DFT results

Within DFT-LDA, PbSn (F222, no. 22) is found to have a density of states within about 0.2 eV of the Fermi energy of 0.530 states/eV per atom.

ScNbVMo (Pm) (+0.75% uniaxial strain along [100]) was studied in GGA-PBE, where its density of states within about 0.2 eV of the Fermi energy equals 1.297 states/eV per atom, its mean magnitude of the group velocity on the Fermi surface equals 2.759 10⁵ m/s, its E_strained − E_unstrained equals 0.282 meV atom⁻¹ and its σ_uniaxial (tensile > 0) equals 0.656 GPa.

Fe₄Pd₂PtNi (C2/m, no. 12) (on the lattice of Fe4Co2PtNi) was studied in GGA-PBEsol, where its density of states within about 0.2 eV of the Fermi energy equals 0.584 states/eV per atom, its spin polarization P close to the Fermi level equals -44.16 % and its maximum site-projected spin moment equals 2.756 μB.

Pd₂AgBi (Fm3̄m, no. 225) was studied in GGA-PBE, where its density of states within about 0.2 eV of the Fermi energy equals 0.397 states/eV per atom, its mean magnitude of the group velocity on the Fermi surface equals 7.191 10⁵ m/s, its Voigt–Reuss–Hill shear modulus equals 24.79 GPa, its Hill-averaged Young's modulus equals 68.99 GPa, its elastic stiffness constant C11 equals 119.6 GPa and its elastic stiffness constant C12 equals 99.40 GPa.

Within PBE+D3(BJ), RbSn₂PCl₆ (P4/mmm, no. 123) (-1.2% biaxial strain in the (100) plane) is found to have a density of states within about 0.2 eV of the Fermi energy of 1.411 states/eV per atom.

Ti2NiSi (I-4m2) (on the lattice of Mn2NiSi) was studied in revPBE, where its density of states within about 0.2 eV of the Fermi energy equals 0.685 states/eV per atom, its mean magnitude of the group velocity on the Fermi surface equals 2.334 10⁵ m/s and its maximum site-projected spin moment equals 0.000 μB.

PbTi₄C₃Ge₂ (R3m, no. 160) (at 6 GPa) was studied in rev-vdW-DF2, where its density of states within about 0.2 eV of the Fermi energy equals 0.419 states/eV per atom.

Al₂Cu (P3̄m1, no. 164) (+4.5% biaxial strain in the (11-20) plane) was studied in GGA-PBEsol, where its density of states within about 0.2 eV of the Fermi energy equals 0.267 states/eV per atom, its mean magnitude of the group velocity on the Fermi surface equals 10.41 10⁵ m/s, its E_strained − E_unstrained equals 31.01 meV atom⁻¹ and its average in-plane stress (tensile positive) equals 7.224 GPa.

Within AM05, TiGe2TaO6 (Fm-3m) is found to have a density of states within about 0.2 eV of the Fermi energy of 0.432 states/eV per atom.

Within GGA-PBEsol, Cu₆Ir₃Pt (P6̄m2, no. 187) is found to have a density of states within about 0.2 eV of the Fermi energy of 0.946 states/eV per atom.

Within GGA-PBE, TaTiC₂ (R3̄m, no. 166) (on the lattice of WTiC2) is found to have a density of states within about 0.2 eV of the Fermi energy of 0.291 states/eV per atom and a mean magnitude of the group velocity on the Fermi surface of 6.868 10⁵ m/s.

Within GGA-PBEsol, Ti₃NiSi₄ (Pm, no. 6) (+1.5% uniaxial strain along [001], other dimensions held) is found to have a density of states within about 0.2 eV of the Fermi energy of 0.590 states/eV per atom.

Within r2SCAN+rVV10, yttrium monochloride (YCl) (F4̄3m, no. 216) (remark: doubtful: the average over energy may be far from the value at the Fermi level itself, and can even change the other way) is found to have a density of states within about 0.2 eV of the Fermi energy of 0.784 states/eV per atom.

Within revTPSS, LiPb (P-6m2) is found to have a density of states within about 0.2 eV of the Fermi energy of 0.352 states/eV per atom.

InAlTe3 (P63/mmc) was studied in PBE+SOC (remark: doubtful), where its density of states within about 0.2 eV of the Fermi energy equals 0.126 states/eV per atom.

Within WC, TiCu (R3̄m, no. 166) is found to have a density of states within about 0.2 eV of the Fermi energy of 1.230 states/eV per atom.